Simulation summary

| compound | space group | case | functional | remark | average DOS within approximately ±0.4 eV of the Fermi level [states/eV per atom] |
|---|---|---|---|---|---|
| BaGaGeSb3 | P2_1/m, no. 11 | - | PBEsol | doubtful: it relaxed to a cell whose proportions differ from the given one's by over 8% | 0.256 |
| Ru2Al3 | I4/mmm | As substituting for Ru, 10% As | vdW-DF2 | - | 0.315 |